First-principles data

HSE06+SOC predicts that SrSn4Te5 (strontium tin telluride) (#71) has a undoped Seebeck coefficient with scattering by density of states (300 K) of 406 μV/K, a undoped Seebeck coefficient with scattering by density of states (600 K) of 243 μV/K and a undoped Seebeck coefficient with scattering by density of states (900 K) of 146 μV/K.
HSE06+SOC predicts that intermetallic CaMgSn (#62) has a undoped Seebeck coefficient with scattering by density of states (300 K) of 51 μV/K, a undoped Seebeck coefficient with scattering by density of states (600 K) of 40 μV/K and a undoped Seebeck coefficient with scattering by density of states (900 K) of 32 μV/K.
r2SCAN+SOC gives DyNiBi (F-43m) (remark: The undoped crystal's own electrons and holes change the coefficient by 10 μV/K or more up to 10¹⁸ per cm³ at 300 K, up to 10¹⁹ at 600 K and up to 10²⁰ at 900 K, and the second set's often at heavier doping and lower temperature too. Those values, of which some even have their sign reversed, hang on the gap, and on giving electrons and holes the same relaxation time. In the DFT code and without spin-orbit coupling, HSE06 gives these bands a gap of 0.31 eV) a undoped Seebeck coefficient with scattering by density of states (300 K) of 400 μV/K, a undoped Seebeck coefficient with scattering by density of states (600 K) of 204 μV/K and a undoped Seebeck coefficient with scattering by density of states (900 K) of 133 μV/K.
HSE06+SOC gives BaAgBiTe3 (barium silver bismuth telluride) (#11) a undoped Seebeck coefficient with scattering by density of states (300 K) of -872 μV/K, a undoped Seebeck coefficient with scattering by density of states (600 K) of -459 μV/K and a undoped Seebeck coefficient with scattering by density of states (900 K) of -312 μV/K.
HSE06+SOC predicts that CdSiAsP (#24) has a undoped Seebeck coefficient with scattering by density of states (900 K) of -701 μV/K.
r2SCAN+SOC gives SrCuScSe3 (P21/m) (remark: The undoped crystal's own electrons and holes change the coefficient by 10 μV/K or more up to 10¹⁸ per cm³ at 600 K and up to 10¹⁹ at 900 K, and the second set's often at heavier doping and lower temperature too. Those values, of which some even have their sign reversed, hang on the gap, and on giving electrons and holes the same relaxation time. r2SCAN usually makes a gap too narrow. HSE06 gives these bands a gap of 1.27 eV) a undoped Seebeck coefficient with scattering by density of states (300 K) of -585 μV/K, a undoped Seebeck coefficient with scattering by density of states (600 K) of -389 μV/K and a undoped Seebeck coefficient with scattering by density of states (900 K) of -283 μV/K.
HSE06+SOC predicts that RbZn4P3 (rubidium zinc phosphide) (#123) has a undoped Seebeck coefficient with scattering by density of states (600 K) of -812 μV/K and a undoped Seebeck coefficient with scattering by density of states (900 K) of -560 μV/K.
HSE06+SOC predicts that ZnGaAlTe3Se (P1) has a undoped Seebeck coefficient with scattering by density of states (900 K) of -441 μV/K.
r2SCAN+SOC gives SnAs4Se7 (#164) (remark: The undoped crystal's own electrons and holes change the coefficient by 10 μV/K or more up to 10¹⁸ per cm³ at 300 K, up to 10¹⁹ at 600 K and up to 10²⁰ at 900 K, and the second set's often at heavier doping and lower temperature too. Those values, of which some even have their sign reversed, hang on the gap, and on giving electrons and holes the same relaxation time. r2SCAN usually makes a gap too narrow. HSE06 gives these bands a gap of 0.42 eV) a undoped Seebeck coefficient with scattering by density of states (300 K) of -491 μV/K, a undoped Seebeck coefficient with scattering by density of states (600 K) of -243 μV/K and a undoped Seebeck coefficient with scattering by density of states (900 K) of -157 μV/K.
HSE06+SOC predicts that CuInZrSe2S (#63) has a undoped Seebeck coefficient with scattering by density of states (600 K) of 525 μV/K and a undoped Seebeck coefficient with scattering by density of states (900 K) of 336 μV/K.
r2SCAN+SOC gives Ca2CrN3 (P-1) (remark: The undoped crystal's own electrons and holes change the coefficient by 10 μV/K or more up to 10¹⁹ per cm³ at 900 K, and the second set's often at heavier doping and lower temperature too. Those values, of which some even have their sign reversed, hang on the gap, and on giving electrons and holes the same relaxation time. r2SCAN usually makes a gap too narrow. HSE06 gives these bands a gap of 2.04 eV) a undoped Seebeck coefficient with scattering by density of states (600 K) of -603 μV/K and a undoped Seebeck coefficient with scattering by density of states (900 K) of -452 μV/K.
r2SCAN+SOC gives Sb4Se3S3 (#26) (remark: The undoped crystal's own electrons and holes change the coefficient by 10 μV/K or more up to 10¹⁸ per cm³ at 900 K, and the second set's often at heavier doping and lower temperature too. Those values hang on the gap, and on giving electrons and holes the same relaxation time. r2SCAN usually makes a gap too narrow. HSE06 gives these bands a gap of 1.40 eV) a undoped Seebeck coefficient with scattering by density of states (600 K) of -830 μV/K and a undoped Seebeck coefficient with scattering by density of states (900 K) of -578 μV/K.